| Crystal | Symmetry | Method | Result |
|---|---|---|---|
| half-Heusler LiAlSi | - | r2SCAN meta-GGA | density 1.99 g/cm³; energy above competing phases -102 meV/atom; cohesive energy 3.53 eV/atom |
| Ti2NbSi (titanium niobium silicide) | P4_2/n, no. 86 | r2SCAN meta-GGA | density 5.46 g/cm³; energy above competing phases 25 meV/atom; cohesive energy 5.63 eV/atom; states at Fermi level 0.79 per eV per atom |
| Sc2PtGe (scandium platinum germanide) | Fm-3m, no. 225 | r2SCAN meta-GGA | density 8.09 g/cm³; energy above competing phases 166 meV/atom; cohesive energy 5.37 eV/atom; states at Fermi level 0.48 per eV per atom |
| Cs12Pb11AlBr24Cl12 | Cm, no. 8 | HSEsol | density 4.80 g/cm³; energy above competing phases 52 meV/atom |